First-principles data

- ZnMe2 adsorbed on bare bixbyite In2O3(111), coverage 0.56 per nm², reacted: split into ZnCH3 (on O) and CH3 (on O), 1 Zn-C bond opened: rev-vdW-DF2//r2SCAN+rVV10 (remark: not checked against measurements; electrons probably enter the slab's conduction band, so it's sensitive to the cell and method; other products may be lower) reactive adsorption energy from the gas (negative if exothermic) -2.22 eV
- borophosphosilicate glass with a 3:2:14 molar ratio of boron to phosphorus to silicon (model composition Si28B6P4O75), reaction P=O + H2O → P(OH)-OH of one molecule with one P=O bond, lowest among the bonds of this kind examined: r2SCAN on r2SCAN+rVV10 geometries (remark: barely checked against measurements; the glass is a bond-switching model; probably about 0.2 eV too low, to judge by coupled cluster on molecules; a higher saddle may lie on the way) energy of the activated complex relative to the free gas and the bare glass 0.55 eV
- H interstitial in amorphous InGaZnO4, charge -1 (hydroxyl), O–Zn bond lengths 2.01 and 2.08 Å, O–In 2.44 Å, H to next O 2.2 Å: r2SCAN (remark: a learned potential made the glass; this method's wavenumbers just missed their lab check) O-H stretching mode frequency (harmonic) 3518 cm⁻¹, O-H bond length 0.979 Å, Bader charge of the hydrogen atom 0.61 e
- hydroxylated monoclinic ZrO2 (-111) surface with a bridging OH density of 4.5 nm⁻², reaction O-H* + MoCl5 → O-MoCl4* + HCl at a full inhibitor layer of bis(dimethylamino)dimethylsilane (bound by SiMe2(NMe2)2 + H* → SiC4H12N* + C2H7N; 2.3 per nm²), less one molecule per cell,, cell footprint 1.33 nm², gas pressure set to 10 Pa: transition-state theory on ωB97M-V//r2SCAN+rVV10 (remark: not checked against measurements; with estimated vibrations) log10 of net reaction events per site per second at 250 °C, disregarding competing reactions -5.3, log10 of net reaction events per site per second at 400 °C, disregarding competing reactions -1.1, log10 of net reaction events per site per second at 550 °C, disregarding competing reactions 1.6
- α-quartz SiO2 in P3221, Ga on Si's site: r2SCAN with HSE06 band edges + a polaron self-interaction correction (remark: the host's gap may be too narrow; this method missed its lab check) (0/-) level relative to the valence band maximum 2.59 eV, (0/-) level's depth below the conduction band minimum 5.21 eV
- IrH(PF3)2* → Ir(PF3)2* + H* on Al/Ir-terminated IrAl(110): rev-vdW-DF2 transition-state Ir–H bond length for the bond being broken 2.24 Å, ν‡ (magnitude of the imaginary frequency, fixed slab) 430 cm⁻¹, net atomic Bader charges summed over the adsorbate in the transition state -0.83 e, ZPE difference between transition state and initial state -0.03 eV
- dissociation of adsorbed CCHCHO into adsorbed CCHCO and H on Cu(111): rev-vdW-DF2 transition-state C–H bond length for the bond being broken 1.78 Å, ν‡ (magnitude of the imaginary frequency, fixed slab) 513 cm⁻¹, net atomic Bader charges summed over the adsorbate in the transition state -0.81 e, ZPE difference between transition state and initial state -0.20 eV
- porous organosilicate glass (SiCOH) with two methyl groups to three Si (modelled as Si27C18O45H54), reaction Si-O + HF → Si-F + H-O of one molecule with one Si-O bond, at one 1.62 Å bond picked as typical, with the attacked Si bonded to 3 O and 1 C, and the leaving O to 2 Si at an angle of 141° to the bond: transition-state theory on r2SCAN+rVV10 (remark: not checked against measurements; the glass is a bond-switching model; may be several orders of magnitude too high; no tunnelling or back reaction) base-10 logarithm of the unimolecular rate constant in s⁻¹ for reaction of the pre-reactive complex at 25 °C -9.5, common logarithm of the rate per bond in s⁻¹ at sorption equilibrium with 1 bar of gas at 25 °C -9.9
- isolated neutral Si–As atom pair, lowest-energy electronic state found: scalar-relativistic r2SCAN HOMO energy at 1.8 Å -6.60 eV, HOMO energy at 2 Å -6.20 eV
- polar orthorhombic (Pca21) ZrO2 with Al on 6.25% of the cation sites and compensating vacancies on 1.56% of the O sites, (001) epitaxial film, -3% biaxial strain, alloy modeled by one Zr30Al2O63 SQS, polarization reversal of 32 formula units along the lowest path found without constraints: LDA (remark: not checked against measurements) activation barrier for ferroelectric switching 36.0 meV per formula unit
- gaseous Zr(NEtMe)4, name: tetrakis(ethylmethylamido)zirconium (TEMAZ): PBE0-D3(BJ)//ωB97X-D3(BJ) (remark: not checked against measurements; more diffuse functions might bind the anion more; the ion is at best metastable) EA_adiab -0.30 eV, E(neutral) − E(anion) at the anion's equilibrium geometry 0.21 eV
- loss of one H atom from adsorbed PH2 to the surface, forming PH* and H*, on Si-terminated CoSi2(111): r2SCAN+rVV10//rev-vdW-DF2 (remark: not checked against measurements) reaction energy for separately adsorbed reactants and products -0.19 eV
- gas-phase dissociative ionization e⁻ + c-C4H2F6 → C4H2F5⁺ (SMILES F[C]1CC(F)(F)C1(F)F) + F + 2 e⁻, parent molecule: 1,1,2,2,3,3-hexafluorocyclobutane: r2SCAN-D4//ωB97X-D3(BJ) thermodynamic energy threshold E_thr at 0 K 13.83 eV
- amorphous 1:4:1 indium-gallium-zinc oxide, Zn atom (bonded to 4 O and 1 H; to 4 O without the defect; 1.71 Å from the defect) at interstitial H (charge -1; as H on metal; nearest metals Ga at 1.5 Å, Zn at 1.7 Å, Ga at 2.9 Å, Ga at 3.3 Å and Ga at 3.4 Å): r2SCAN (remark: not checked against measurements; a learned potential made the glass; usually not the lowest form at this charge; without the cell's charged background, about 0.2 eV higher per unit of positive charge; with the core hole its sign may differ) Zn 1s binding energy shift in the initial-state approximation, relative to the Zn mean in the pristine film 0.15 eV, initial-state ΔBE(Zn 1s) vs. the same atom without the defect -0.06 eV
- ion-pair production in the gas phase (e + PbF2 → PbF⁺ + F⁻ + e): PBE0-D3(BJ)//ωB97X-D3(BJ) (remark: not checked against measurements) thermodynamic energy threshold E_thr at 0 K 8.67 eV
- Ge(110) surface with its remaining dangling bonds terminated by H, reaction BH3(g) → BH2* + H* (dissociative adsorption) at two bonded surface atoms (bare Ge and bare Ge), A = 1.36 nm² per surface cell: RPBE//r2SCAN+rVV10 (remark: r2SCAN+rVV10 missed its lab check on barriers) activation barrier relative to the start of the reaction pathway 0.30 eV, ΔETS with reactants at infinite separation as reference -0.37 eV, reverse barrier height Eb,rev 0.33 eV
- surface reaction Al(C2H5)3I* + Cu* → Al(C2H5)2I* + Cu(C2H5)* on the Al-terminated (001) surface of θ-CuAl2: rev-vdW-DF2 (remark: this method missed its lab check; the surface itself rearranges; the saddle is only one stage's, and another may be higher; DFT didn't follow the whole path; further bonds break past the saddle) ΔE‡ from the separately adsorbed reactants 0.72 eV
- a shorted capacitor of tetragonal (P4mm) BaTiO3 (001) between O-ended RuO2(110) electrodes, 11 cation planes thick, ending in BaO, rutile RuO2 strained to fit the film, single domain: PBEsol with a finer k-mesh on r2SCAN+rVV10 geometries (remark: the same calculation in HSE06 missed its lab check; an interface reacted; sensitive to spin) Φn (P pointing away from the interface) 0.59 eV, electron barrier height for polarization directed toward the interface 0.52 eV, φBp at the interface where P points from the electrode into the film 1.21 eV, hole Schottky barrier height with polarization pointing toward the interface 1.28 eV
- As_S defect in a free-standing 2H-WS2 monolayer: r2SCAN+rVV10 equilibrium charge state at midgap -1 e
- gas-phase electron–TeO(OH)2 collision process yielding the Te(OH)2⁺ fragment ion, a neutral O atom and 2 free electrons: B2GP-PLYP-D3(BJ)//ωB97X-D3(BJ) (remark: not checked against measurements) thermodynamic energy threshold E_thr at 0 K 12.42 eV
- the reaction CNH2* → CNH* + H* on Al/Sc-terminated Al3Sc(111): r2SCAN+rVV10//rev-vdW-DF2 (remark: not checked against measurements) reaction energy for separately adsorbed reactants and products -0.22 eV
- zinc blende Ge0.5Si0.5 in No. 216, Pt at the Ge position, ordered cell, neutral defect: r2SCAN (remark: rough, as its electronic state depends on the k-points; rough, as an atom is too loosely held to be harmonic) smallest eigenvalue of the on-site force-constant matrix of Pt 13.3 eV/Å², middle eigenvalue of the on-site force-constant matrix of Pt 13.3 eV/Å², largest eigenvalue of the on-site force-constant matrix of Pt 18.7 eV/Å²
- Cu2MgLa in No. 194, r²SCAN geometry: r2SCAN with spin–orbit coupling + Boltzmann transport with a constant mean free path (remark: the same calculation in r2SCAN missed its lab check; so anisotropic that a polycrystal's value can lie far from the mean) Hall carrier concentration nH at 295 K (from the magnitude of the mean RH) 3.78 ×10²² cm⁻³, Hall mobility at 295 K divided by the mean free path in nm 1.26 cm²/(V s)
- the gas-phase dissociative ionization e⁻ + MgF2 → MgF⁺ + F + 2 e⁻: r2SCAN-D4//ωB97X-D3(BJ) (remark: not checked against measurements) thermodynamic energy threshold E_thr at 0 K 13.75 eV
- monoclinic HfO2(010) between Mo(110) electrodes with 5.6 more O per nm², O atom (bonded to 3 Hf at 2.03 to 2.15 Å; 3.9 Å into the monoclinic HfO2(010) from the electrode's outer plane) in a stack: r2SCAN ΔSCF (remark: atoms' shifts narrowly missed their lab check; one small model of the interface; the shift's zero is unsure by a few tenths of an eV) O 1s core-electron binding energy shift (ΔCEBE), zeroed at the mean 3 to 5.5 Å from the metal in the monoclinic HfO2(010) layer -0.40 eV
- reaction cyclo[CH(SiI3)CHCHCHCH]* → cyclo[CH(SiI2)CHCHCHCH]* + I* on Si-terminated TaSi2(10-12): harmonic transition-state theory on optB88-vdW//rev-vdW-DF2 (remark: the same calculation in rev-vdW-DF2 missed its lab check on barriers; the surface itself rearranges) log10 of the backward rate constant in site⁻¹ s⁻¹ at 300 °C and unit coverages -7.1
- zinc blende Al0.75Sc0.25N with Hf on 18.8% of the cation sites and compensating vacancies on 6.25% of the cation sites, stress-free, one quasi-random Al24Sc12Hf9N48 cell: PBEsol (remark: not checked against measurements) unit-cell parameter a 4.600 Å
- Al adatom on the Al/Ru-terminated (112) surface of Os2Al3-type Ru2Al3, ideal bulk truncation, energetically most favorable termination: RPBE + transition-state theory with r2SCAN vibrations (remark: the same calculation in r2SCAN missed its lab check on pure metals' adatoms; a lower path may exist; this ideal face wouldn't be stable in equilibrium; uses lower magnetic states in which it wasn't relaxed) log10 of the defect diffusion coefficient in cm²/s at 300 °C perpendicular to [-110] -13.2
- regular Si-O bond near the interface of SiO2 on Si(001), 0.7 Å into the amorphous SiO2 from interface 1, total charge 0, reaction: among the atoms of Si-O + H2, a step that breaks H-H and forms Si-H and O-H: r2SCAN+rVV10 (remark: one path at one site in one model; not checked against measurements) energy difference between final and initial states, E_f − Ei 1.70 eV
- reactant complex of the gas-phase oxidative addition IrCp(CO) + SiH2Cl2 → Ir(SiH2Cl)CpCl(CO), in the S = 1 spin state: ωB97M-V//ωB97X-D3(BJ) (remark: not checked against measurements; strong spin-orbit coupling is left out) enthalpy at 298 K with respect to the infinitely separated reactants -13.2 kJ/mol
- diamond cubic Si in Fd-3m, interstitial H, charge -1, no free-carrier scattering: HSE06 (partly with r2SCAN force constants) + T-matrix and Boltzmann transport (remark: the same calculation in r2SCAN missed its lab check on dopants that give free carriers; from a small supercell, whose images affect the defect strongly) defect density required to reduce the lattice thermal conductivity by 10% at 300 K 2.3e+19 cm^-3, defect density required to reduce the lattice thermal conductivity by 50% at 300 K 5.9e+20 cm^-3
- clean (110) facet of Mo, reaction MoO2Cl2 → MoO2Cl* + Cl* at a full inhibitor layer of pyrrole (bound by pyrrole → C4H4N* + ½ H2; 4.6 per nm²), less one molecule per cell,, A = 1.54 nm² per cell: r2SCAN+rVV10 (remark: not checked against measurements; the inhibitors move aside, over an unknown barrier) energy change of reaction from isolated reactants to adsorbed products -2.47 eV